First-principles data

ordered GeTe0.5Se0.5 in No. 123 was studied in PET-MAD-S 1.6 (machine-learned potential) (remark: doubtful: it includes the strain energy of another functional's geometry), where its ΔHf equals -0.05 eV per atom. Within MACE-MPA-0+D3(BJ) (machine-learned potential), Pb2CO2 in I-4m2 is found to have a ΔHf of 0.12 eV per atom.